- ZnMn4O5 (space group I-4): PBE+U heat of formation -1.9 eV/atom
- (C4H8S2)(Br2) (space group P-1): r2SCAN+D4 heat of formation -0.1 eV/atom
- K2Na3Cd5O5F5 (space group Pmm2): r2SCAN meta-GGA heat of formation -2.0 eV/atom
- LaZrSb (space group I4/mmm): r2SCAN meta-GGA heat of formation -1.0 eV/atom
- Al3SbSe4 (space group P21/m): r2SCAN+rVV10 heat of formation -0.8 eV/atom
- Cs4Sn3I2Br10 (space group P4/m): r2SCAN+rVV10 heat of formation -1.3 eV/atom
- Sr2FeRuO6 (space group I4/mmm): r2SCAN+U heat of formation -2.3 eV/atom
- Ba3Nb2O8 (space group C2/m): r2SCAN meta-GGA heat of formation -3.1 eV/atom